DFT results

Compound	Space group	Case	Functional	Ionisation energy [eV]
(010) monoclinic CuGeO3 surface	P2_1/c, No. 14	10.1 Å thick film	HSE06	8.07